Computed values

With r²SCAN, we obtain for the (100) surface of CsCuBr3 [I4/mmm] (3.7 Å film) a vacuum work function of 5.76 eV. With v2-sregTM, we obtain for ordered Hf$_{0.5}$Zr$_{0.5}$Ag(110) surface [P4mm, No. 99] (12.1 Å film) a vacuum work function of 4.28 eV. Calculations on Y$_3$AsS$_2$(11-20) surface [P-3m1, No. 164] (5.9 Å film) with r²SCAN yield a vacuum work function of 2.85 eV. Calculations on the (110) surface of Pt2Au [I4/mmm] (9.9 Å film) with optB88-vdW yield a vacuum work function of 5.90 eV.